Computed values

CsCdSbTe2S [Cmc21, #36] was studied in r2SCAN, where its volume per atom equals 35.6 Å³/atom.